Calculated properties

formula; case; functional; remark; vertical charge-transition level from 0 to -1, measured from the m-HfO2 valence-band maximum [eV]; Franck-Condon shift in the final state of the 0 → -1 charge transition [eV]; vertical charge-transition level from -1 to 0, measured from the m-HfO2 valence-band maximum [eV]; Franck-Condon shift in the final state of the -1 → 0 charge transition [eV]; mass-weighted structural difference between the equilibrium geometries in charge states 0 and -1 [amu^½ Å]
N on O's site near the interface of monoclinic HfO2(001) on amorphous SiO2; at a depth of 0.5 Å inside the monoclinic HfO2, measured from interface 2, bonded to 2 Hf and 1 Si; HSE06; "one site in one model; this method missed its lab check"; 3.52; 1.38; 0.82; 1.32; 3.9